{"compound": "Ga2ZnGeN4", "space_group": "I-42m", "method": "PET-OMat-S (machine-learned potential)", "average volume per atom [Å³/atom]": 12}
{"compound": "ordered Ba0.5Sr0.5Fe2PAs", "space_group": "Amm2", "method": "HISS+SOC", "D(E) averaged from about 0.4 eV below to about 0.4 eV above EF [states/eV per atom]": 0.246, "mixing energy relative to SrFe2PAs and BaFe2PAs in the I4mm structure [meV atom⁻¹]": 8.017}
{"compound": "CuPtZr4", "space_group": "I422", "method": "r2SCAN-L", "formation energy from the elements [eV atom⁻¹]": -0.4}
{"compound": "InGa2Al2N5", "space_group": "Cm", "method": "r2SCAN+rVV10+SOC", "remark": "doubtful: it includes the strain energy of another functional's geometry", "formation energy from the elements [eV atom⁻¹]": -0.9}